DFT results

Ra2CuScO4 in P4/mmm, #123
functional: r²SCAN
ρ: 7.36 g/cm^3
decomposition energy (negative if stable): -61 meV/atom
cohesive energy of the solid: 5.47 eV atom⁻¹

TlGaCl4 (thallium(I) tetrachlorogallate) in Pnma, #62
functional: HSE
computed minimum direct band gap: 5.48 eV

Mg2Pd7Hg3 in I4/mmm, #139
functional: r²SCAN
electron-phonon resistivity at 300 K along the direction of highest conductivity: 9.96 μΩ cm

ZrAuGa in P-6m2, #187
functional: GGA-PBEsol
G-modulus: 68 GPa
tensile modulus: 175 GPa

Ca3Mo2O7 in Cmc2_1, #36
functional: r²SCAN
heat of formation: -2.70 eV atom⁻¹

Th2CI3 (1 0 0) in Ibam, #72
functional: r²SCAN
remark: perhaps lowered by a distortion
surface energy: 0.16 J m-2

Sc2Ti2N3 (2 0 1) in C2/m, #12
functional: r²SCAN
vacuum work function: 3.41 eV

Ca3CdO4 in Cmmm
functional: Boltzmann equation in r2SCAN+rVV10
relative coherence contribution to the lattice thermal conductivity at 300 K (BTE, r2SCAN): 3.72 %
anisotropy factor κ_lat(max)/κ_lat(min) at T = 300 K from the BTE with the r2SCAN meta-GGA: 1.29
300 K lattice thermal conductivity (LTC) in the lowest-κ direction from r2SCAN Boltzmann transport calculations: 9.78 W m⁻¹ K⁻¹
mean phonon Γ/ω at 300 K (r2SCAN BTE): 1.85 %
directionally averaged lattice thermal conductivity κL at 300 K from the r2SCAN phonon BTE: 11.12 W m⁻¹ K⁻¹

calcite-type vanadium(III) borate
functional: Boltzmann equation in r2SCAN
relative coherence contribution to the lattice thermal conductivity at 300 K (BTE, r2SCAN): 1.00 %
mean relative phonon linewidth at 300 K (r2SCAN): 0.6 %

TiSnO4 in Cmm2, #35
functional: GGA-PBEsol
magnetic moment per atom: 0.00 μB per atom

Sm3Mg4Ge4 in Immm, #71, non-spin-polarized
functional: r²SCAN
G-modulus: 37.5 GPa
tensile modulus: 94.5 GPa

Ga3SiCN3 in Pm, #6
functional: r²SCAN
magnetic moment per atom: 0.00 μB per atom